amorphous-phase InGaZnO4, Zn atom (bonded to 4 O; 3.50 Å from the defect) at interstitial H (charge -1; as H on metal; nearest metals Ga at 1.7 Å, Zn at 1.7 Å, Ga at 3.0 Å, In at 3.3 Å and Ga at 3.4 Å)
functional: r2SCAN
remark: not checked against measurements; a learned potential made the glass; the structure isn't a minimum in HSE06; usually not the lowest form at this charge; without the cell's charged background, about 0.2 eV higher per unit of positive charge; with the core hole its sign may differ
Zn 1s binding energy shift in the initial-state approximation, relative to the Zn mean in the pristine film: -0.01 eV
change in the atom's initial-state Zn 1s binding energy on introducing the defect: 0.10 eV